| Compound | Space group | Method | Remark | Result |
|---|---|---|---|---|
| ScRhIn2 | I4/mmm | r2SCAN meta-GGA | - | bulk modulus B0 89 GPa |
| intermetallic AgAu2Zn2 | C2/m, no. 12 | r2SCAN meta-GGA | - | real part of the relative permittivity at 633 nm -16; imaginary part of the dielectric function at 633 nm 10 |
| BaMn2PN | Cmcm, no. 63 | r2SCAN meta-GGA | elastically unstable | C11 111 GPa; C12 26.3 GPa; C13 36.0 GPa; C22 102 GPa; C23 23.4 GPa; C33 126 GPa |
| scandium hafnium nitride Sc2Hf3N4 | P-3m1, no. 164 | r2SCAN meta-GGA | - | hyperbolic bandwidth 0.00 eV; ⟨ε2^inter⟩ (800–2500 nm) 33 |